Within DFT-PBEsol, grain-boundary Ni in bcc Mo, S3 (111)[1-10] symmetric tilt boundary (one solute atom per 0.69 nm²) (remark: the same calculation in r2SCAN missed its lab check) is found to have an E_seg at the most favorable segregation site, relative to a substitutional site in bulk Mo (negative if bound) of -1.49 eV.